formula & system & functional & remark & log10 of the high-pressure rate constant in s⁻¹ (200 °C) & log10 of the high-pressure rate constant in s⁻¹ (300 °C) & log10 of the high-pressure rate constant in s⁻¹ (400 °C) \\
\hline
the gas-phase reaction WHF4 → WF3 + HF & - & transition-state theory on r2SCAN-D4//PBE0-D3(BJ) & not checked against measurements; the saddle lies below the separated products; the products need a change of spin & -8.2 & -4.4 & -1.7 \\
gas-phase reaction Si(NiPr2)(OMe)3 → Si(NHiPr)(OMe)3 + propene & - & transition-state theory on PBE0-D3(BJ) & not checked against measurements & -18.9 & -13.3 & -9.3 \\
gas-phase reaction CoHBr → Co + HBr & - & transition-state theory on ωB97M-V//PBE0-D3(BJ) & not checked against measurements & -12.5 & -8.0 & -4.9 \\
gas-phase reaction Ga(NMe2)3 → GaH(NMe2)2 + MeN=CH2 & - & transition-state theory on PBE0-D3(BJ) & not checked against measurements & -7.2 & -3.5 & -1.0 \\
gas-phase reaction TiH(NEt2)3 → Ti(NEt2)2 + HNEt2 & - & transition-state theory on PBE0-D3(BJ) & not checked against measurements; the saddle lies below the separated products; the products need a change of spin & -8.6 & -4.7 & -1.9 \\
gas-phase reaction Se(OEt)2 → SeH(OEt) + MeCHO & - & transition-state theory on PBE0-D3(BJ) & not checked against measurements & -6.1 & -2.7 & -0.3 \\
gas-phase reaction Sc(OEt)3 → ScH(OEt)2 + MeCHO & - & transition-state theory on ωB97M-V//PBE0-D3(BJ) & not checked against measurements; the saddle lies below the separated products & -8.2 & -3.6 & -0.3 \\
gas-phase reaction Ga(OEt) → GaH + MeCHO & - & transition-state theory on ωB97M(2)//PBE0-D3(BJ) & not checked against measurements; the saddle lies below the separated products & -4.8 & -1.4 & 1.0 \\
gas-phase reaction SiF3(NEtMe) → SiHF3 + MeN=CHMe & - & transition-state theory on ωB97M(2)//PBE0-D3(BJ) & not checked against measurements & -20.2 & -14.4 & -10.3 \\
gas-phase reaction WO(OiPr)4 → WO(OH)(OiPr)3 + propene & - & transition-state theory on ωB97M(2)//PBE0-D3(BJ) & not checked against measurements & -10.9 & -6.6 & -3.6 \\
gas-phase reaction GeH3(NHtBu) → GeH3(NH2) + Me2C=CH2 & - & transition-state theory on ωB97M-V//PBE0-D3(BJ) & not checked against measurements & -18.0 & -12.5 & -8.6 \\
the gas-phase reaction SbH2(OtBu) → SbH + tBuOH & - & transition-state theory on ωB97M(2)//PBE0-D3(BJ) & not checked against measurements; the products need a change of spin & -8.0 & -4.3 & -1.6 \\
the gas-phase reaction P(iPr)3 → PH(iPr)2 + propene & - & transition-state theory on ωB97M(2)//PBE0-D3(BJ) & not checked against measurements & -20.1 & -14.2 & -10.1 \\
gas-phase reaction InEt2(hmds) → InHEt(hmds) + C2H4 & hmds: bis(trimethylsilyl)amido & transition-state theory on ωB97M(2)//PBE0-D3(BJ) & not checked against measurements & -7.3 & -3.7 & -1.2 \\
gas-phase reaction Hf(NEtMe)(OMe)3 → Hf(NHMe)(OMe)3 + C2H4 & - & transition-state theory on ωB97M-V//PBE0-D3(BJ) & not checked against measurements & -18.3 & -12.8 & -9.0 \\
gas-phase reaction GeMe3(NHEt) → GeHMe3 + HN=CHMe & - & transition-state theory on PBE0-D3(BJ) & not checked against measurements & -20.0 & -14.3 & -10.2 \\
gas-phase reaction Pb(OiPr)4 → Pb(OH)(OiPr)3 + propene & - & transition-state theory on ωB97M(2)//ωB97M-V & not checked against measurements & -12.7 & -8.0 & -4.6 \\
gas-phase reaction Si(tBu)Cl3 → SiHCl3 + Me2C=CH2 & - & transition-state theory on r2SCAN-D4//PBE0-D3(BJ) & not checked against measurements & -22.2 & -16.0 & -11.6 \\
the gas-phase reaction ZrCl3(OtBu) → ZrCl3(OH) + Me2C=CH2 & - & transition-state theory on CCSD(T)//PBE0-D3(BJ) & not checked against measurements & -9.0 & -5.0 & -2.1 \\
gas-phase reaction SnH3(NCO) → SnH2 + HNCO & - & transition-state theory on r2SCAN-D4//PBE0-D3(BJ) & not checked against measurements & -8.1 & -4.3 & -1.7 \\
the gas-phase reaction Si(NMe2)(OMe)3 → SiH(OMe)3 + MeN=CH2 & - & transition-state theory on ωB97M(2)//PBE0-D3(BJ) & not checked against measurements; a structure keeps a stray imaginary mode & -24.4 & -17.9 & -13.3 \\
gas-phase reaction Ga(iPr)Cl2 → GaHCl2 + propene & - & transition-state theory on r2SCAN-D4//PBE0-D3(BJ) & not checked against measurements & -7.6 & -4.0 & -1.4 \\
gas-phase reaction B(NHMe)3 → BH(NHMe)2 + HN=CH2 & - & transition-state theory on CCSD(T)//PBE0-D3(BJ) & not checked against measurements & -22.8 & -16.6 & -12.2 \\
the gas-phase reaction SnH3(SiMe3) → SnH2 + SiHMe3 & - & transition-state theory on r2SCAN-D4//PBE0-D3(BJ) & not checked against measurements & 0.4 & 2.7 & 4.2 \\
gas-phase reaction GeCl3(NHiPr) → GeHCl3 + HN=CMe2 & - & transition-state theory on PBE0-D3(BJ) & not checked against measurements & -15.4 & -10.4 & -6.9 \\
gas-phase reaction Si(OiPr)4 → Si(OH)(OiPr)3 + propene & - & transition-state theory on r2SCAN-D4//PBE0-D3(BJ) & not checked against measurements & -11.2 & -6.7 & -3.5 \\
gas-phase reaction Se(NEtMe)2 → SeH(NEtMe) + MeN=CHMe & - & transition-state theory on r2SCAN-D4//PBE0-D3(BJ) & not checked against measurements & -3.0 & -0.1 & 1.9 \\
the gas-phase reaction Ti(NHtBu)(OMe)3 → Ti(NH2)(OMe)3 + Me2C=CH2 & - & transition-state theory on r2SCAN-D4//PBE0-D3(BJ) & not checked against measurements & -16.7 & -11.4 & -7.7 \\
gas-phase reaction Hf(OMe)3(OEt) → HfH(OMe)3 + MeCHO & - & transition-state theory on r2SCAN-D4//ωB97M-V & not checked against measurements; the saddle lies below the separated products & -8.7 & -4.8 & -2.0 \\
gas-phase reaction GeEt4 → GeHEt3 + C2H4 & - & transition-state theory on r2SCAN-D4//PBE0-D3(BJ) & not checked against measurements & -25.7 & -18.7 & -13.8 \\
gas-phase reaction BiH2(NiPr2) → BiH + HNiPr2 & - & transition-state theory on CCSD(T)//PBE0-D3(BJ) & not checked against measurements; the products need a change of spin & -0.7 & 1.7 & 3.4 \\
the gas-phase reaction SbH2(NiPr2) → SbH + HNiPr2 & - & transition-state theory on CCSD(T)//PBE0-D3(BJ) & not checked against measurements; the products need a change of spin & -4.3 & -1.2 & 0.9 \\